formula, space group, case, functional, remark, result, experiment
Al1 C2 Ge1 W4, P6̄m2, -, HSE06 hybrid DFT, without LO-TO splitting, highest zone-center phonon frequency 636 cm⁻¹, -
S2 W1, Pa3̄, -, revTPSS, -, density of states within about 0.4 eV of the Fermi level 1.013 states/eV per atom, -
Ba2 S1 Se1 Te2 Zr1, Immm, -, PET-MAD-S 1.6 (machine-learned potential), -, formation energy -2.00 eV per atom, -
BaCaRuInO6, F-43m, -, SCAN, not the ground state; doubtful, hole mass (harmonic mean over directions) 1.912 m_e, -
Zn2Sb2O7, C2/m, +2.4% uniaxial strain along [001], r2SCAN50, -, calculated band gap 6.82 eV, -
Nb1 O7 Y3, Pnma, -, GGA-PBEsol, without LO-TO splitting, highest zone-center phonon frequency 886 cm⁻¹, -
Ba1 Bi1 Cu1 S3, P2₁/m, +1.5% [010] uniaxial strain, N12-SX, -, calculated band gap 1.80 eV, -
O2 Te1, C2/c, [100]–[010] shear strain: +4.5%, HSE06+BSE, -, energy of the lowest bright exciton 4.157 eV; refractive index at 589 nm with excitons 2.236, "unstrained O2 Te1 (phase not stated): refractive index 2.26 (single crystal, at 630 nm, anomalous Bragg diffraction geometry)"